- aqueous conversion of [Pd(SO4)(H2O)3] (square planar, singlet, ligand bound by 1 sulfuryl O) to [Pd(SO4)(H2O)2] (square planar, singlet, ligand bound by 2 sulfuryl O), balanced by liquid water; ligand, in any protonation state: sulfate: LC-ωPBE-D3(BJ)/SMD//B3LYP-D4 with no outer waters (remark: not checked against measurements) standard Gibbs energy change at 25 °C -1.4 kJ/mol